| formula | space group | theory | absorption threshold for vertical transitions at α = 1 μm⁻¹ [eV] | computed E_onset − Eg [eV] | absorption threshold for vertical transitions at α = 10 μm⁻¹ [eV] | 589 nm absorption coefficient due to k-conserving transitions [per μm] | ideal PCE at 0.5 μm absorber thickness (direct transitions only) [%] |
|---|---|---|---|---|---|---|---|
| BO₂SeY | Cmc2₁ | r²SCAN shifted to the HSE06 gap | 3.85 | 0.56 | 4.02 | 0.00 | 0.1 |
| bismuth titanium tantalum oxide (BiTi₂TaO₈) | C2/m | r²SCAN shifted to the HSE06 gap | 3.74 | 0.32 | 4.22 | 0.00 | 0.5 |
| Au₃C₆KN₆Ni | P312 | r²SCAN shifted to the HSE06 gap | 2.89 | 0.03 | 3.22 | 0.00 | 5.7 |
| Cs2ThTe3 | C2/m | r²SCAN+rVV10 shifted to the HSE06 gap | 2.84 | 0.13 | 2.99 | 0.00 | 6.3 |